Computed values

Crystal  Case  Method  Remark  Lowest eigenvalue of the saddle-point elastic dipole tensor relative to the orientation-averaged ground state (positive for lattice expansion) [eV]  Intermediate principal component of the activation elastic dipole, saddle point minus orientation-averaged ground state (positive if it expands the crystal) [eV]  Largest eigenvalue of ΔPij = Pij(saddle) − ⟨Pij(ground state)⟩ averaged over orientations (positive for lattice expansion) [eV]
InP  V_P-mediated S_P diffusion, path: the lowest for long-range travel, charge +2  GGA-PBEsol  the pair may not be bound; the same calculation in r2SCAN missed its lab check  -2.1  -1.3  12.0
tetragonal rutile O₂Sn  diffusion of interstitial N, path: the lowest for long-range travel along one line, charge +3  GGA-PBEsol  not checked against measurements  -10.0  -3.8  3.6
C-type O₃Y₂  diffusion of interstitial S, path: the lowest for long-range travel, charge +2  GGA-PBEsol  not checked against measurements  -11.3  -1.6  9.7
fluorite CaF₂  diffusion of interstitial Be, path: the lowest for long-range travel, charge +2  r²SCAN  a rival form or path lies close; not checked against measurements  -3.9  0.2  3.8